Calculated properties

With r2SCAN+rVV10, we obtain for B2H6 adsorbed on bare α-Al2O3(0001) (coverage 0.73 per nm², intact) a shortest bond from adsorbate H to surface Al of 1.90 Å and a largest change in B-H bond length on adsorption of 0.037 Å.